{"compound": "amorphous InGaZnO4 of low density (5.53 g/cm³)", "system": "O atom (neighbours Ga at 1.83 Å (which has 4 O), Zn at 1.91 Å (4 O), Zn at 1.97 Å (4 O); 2.53 Å from the defect) at an O vacancy (charge 0; the missing O was bonded to 2 In and 2 Zn; nearest metals In at 1.6 Å, In at 1.9 Å, Zn at 2.4 Å, Zn at 3.1 Å and Ga at 3.6 Å)", "method": "LAK on r2SCAN geometries", "remark": "such values missed their lab check; a learned potential made the glass", "¹⁷O quadrupole coupling C_Q (eQV_zz/h) [MHz]": 4.36, "asymmetry parameter η of the electric field gradient tensor": 0.24}